First-principles data

Compound, Case, Theory, Remark, "Overall reaction energy, normalized per atom removed [eV]"
amorphous Al2O3 film surface carrying 7.2 fluorine atoms per nm², "reaction Al* + 3 F* + 2 Hacac(g) → Al vacancy + AlF(acac)2(g) + 2 HF(g) at a top Al atom (originally bonded to 2 O and 2 F), 1.11 nm² slab cell", rev-vdW-DF2//r2SCAN+rVV10, "r2SCAN+rVV10 missed its lab check on which materials etch; one patch of a glass that a learned potential made; the surface is metastable, as it has a lower form", 1.89